Cu (Fm-3m), (311) surface, 10.8 Å film / DFT-PBE (remark: doubtful: it includes the strain energy of another functional's geometry) / γ_surf: 1.7 J/m^2 [measured: Cu (Fm-3m): mean surface energy 1.725 J/m²]
WVSe4, two-dimensional crystal / PW91 / work function: 5.3 eV
CoWP (Pnma) / DFT-PBEsol / volume per atom: 12 Å³/atom
L12 Fe3Pt (Pm-3m), (111) surface, 4.3 Å film / vdW-DF-cx / work function: 4.7 eV
zinc telluride (110) (F-43m), d_slab = 10.6 Å / DFT-PBE (remark: doubtful: it includes the strain energy of another functional's geometry) / γ_surf: 0.3 J/m^2 [measured: surface energy 0.56 J/m² ((110) face, fracture energy, fracture experiments)]
TiRuNiGa (P4mm) / DFT-PBEsol (remark: doubtful) / Fermi-surface average of vF: 3.592 10⁵ m/s
ScInGaN3 (P3m1), (11-20) surface, 6.3 Å film / DFT-PBEsol / mean nearest-neighbour (NN) spacing: 2.034 angstrom / extent of the slab's atomic coordinates along the surface normal: 4.915 angstrom / minimum atomic pair distance r_min: 1.911 angstrom
ordered ZnS0.6Se0.4 (Cm) / PET-OMat-S (machine-learned potential) / formation enthalpy: -0.8 eV atom⁻¹
SnSi5GeC5 (Pm) / SCAN (remark: doubtful: it includes the strain energy of another functional's geometry) / ΔE_mix vs. Pm SnSi5Ge6 and Pm SnSi5C6: 254.8 meV per atom
PdCo3Si8 (Cmmm), neutral point defect Va_Si (next to 4 Co and 6 Si), 24-atom supercell / DFT (LDA) / electronic DOS in a window of about ±0.4 eV centered on the Fermi energy: 0.376 states/eV per atom
HfTa2C3 (001) (I4/mmm), d_slab = 20.2 Å / DFT-PBE / work function: 3.7 eV
PdNiGeSi (P2_1/m) / PET-OMat-S (machine-learned potential) (remark: without LO-TO splitting) / highest Γ-point phonon frequency: 362 cm⁻¹